Formula & Space group & System & Functional & Remark & Result \\
\hline
Na2PbUCl8 (sodium lead uranium chloride) & P2/m, #10 & - & r2SCAN+U shifted to the HSE06 gap & - & ideal solar cell efficiency η (thickness L = 0.5 μm, direct absorption) 1.2 % \\
Rb3HgMn2Br9 (rubidium mercury manganese bromide) & P-3m1, #164 & - & r2SCAN+SOC & - & Mn orbital moment for magnetization along the c axis 0.013 μB; manganese orbital moment m_orb for S ∥ a 0.013 μB \\
cotunnite hafnium(IV) oxide & - & Zr_Hf, in the growth that favours it most & r2SCAN with HSE06 band edges & further charges may be stable & midgap formation energy 0.39 eV \\
intermetallic Y2MgFe & P4/mmm, #123 & - & r2SCAN & - & plasma frequency ωp 3.32 eV; Fermi-surface rms average of vF 3.94 ×10⁵ m/s; ρ0 × λ 20.5 ×10⁻¹⁶ Ω m²; smallest principal plasma frequency 2.73 eV; maximum plasma frequency 3.58 eV; product of bulk resistivity and mean free path (ρ0λ) along the optimal axis 18.3 ×10⁻¹⁶ Ω m² \\
CaCoO5As & P212121, #19 & - & r2SCAN+U & - & unsigned quadrupole coupling constant (QCC) of Co 27.8 MHz; highest ν_NQR(Co) 5.86 MHz; principal EFG component Vzz at the As site -4.79 ×10²¹ V/m²; EFG asymmetry parameter η at the As site 0.88; unsigned quadrupole coupling constant (QCC) of As 36.0 MHz; highest ν_NQR(As) 20.2 MHz \\
film of zinc-blende BN(100) on tetragonal AlGaAs2(001) [zincblende (100)] & - & - & r2SCAN+rVV10 & - & shortest interatomic distance across the interface 1.81 angstrom \\
intermetallic Ti6PtBi2 & P-62m, #189 & - & r2SCAN & - & principal EFG component Vzz at the Pt site 24.1 ×10²¹ V/m²; EFG asymmetry parameter η at the Pt site 0.07 \\
intermetallic BaAu2In & R-3m, #166 & 197Au Mössbauer spectroscopy & r2SCAN & - & quadrupole splitting ΔEQ of Au 2.67 mm/s; principal EFG component Vzz at the Au site 25.2 ×10²¹ V/m²; EFG asymmetry parameter η at the Au site 0.00 \\
γ-indium sesquiselenide & P61, #169 & mobile holes (h⁺) & HSE06+SOC & - & thermoelectric power at room temperature and a carrier density of 1e+18 cm⁻³ 541 μV/K; thermoelectric power at room temperature and a carrier density of 1e+19 cm⁻³ 347 μV/K; thermoelectric power at room temperature and a carrier density of 1e+20 cm⁻³ 177 μV/K; thermoelectric power at room temperature and a carrier density of 1e+21 cm⁻³ 60 μV/K \\
Ca2Pd4AuGa3 & P-4m2 & - & r2SCAN & - & unsigned quadrupole coupling constant (QCC) of Au 38.1 MHz; highest ν_NQR(Au) 19.0 MHz \\
intermetallic RhPdPtSn & Pmmm, #47 & - & r2SCAN & - & EFG asymmetry parameter η at the Rh site 0.07 \\
GeS & P21/m & Ga on Ge's site & HSE06 & The perfect crystal gains by a distortion that a defect or a carrier set off in another calculation, so it is probably unstable at 0 K, and these numbers are for the undistorted form & (+/0) charge transition level above the VBM 0.07 eV; (+/0) charge transition level below the CBM 0.39 eV; (0/-) charge transition level above the VBM 0.11 eV; (0/-) charge transition level below the CBM 0.36 eV \\
ErPt2 contact to ZnO(0001) & - & - & r2SCAN & - & interfacial energy -2.24 J/m² \\
CsMnRhCl6 (cesium manganese rhodium chloride) & P312, #149 & - & r2SCAN+SOC & - & Mn orbital moment for magnetization along the c axis 0.005 μB; Mn orbital moment for magnetization along [1 −1 0] 0.004 μB \\
intermetallic YAuZn2 & Cmcm, #63 & - & r2SCAN & - & principal EFG component Vzz at the Au site -13.5 ×10²¹ V/m²; EFG asymmetry parameter η at the Au site 0.91; unsigned quadrupole coupling constant (QCC) of Au 179 MHz; highest ν_NQR(Au) 101 MHz \\
intermetallic La4RuAu & C2/c, #15 & - & r2SCAN & - & unsigned quadrupole coupling constant (QCC) of Au 257 MHz; highest ν_NQR(Au) 136 MHz \\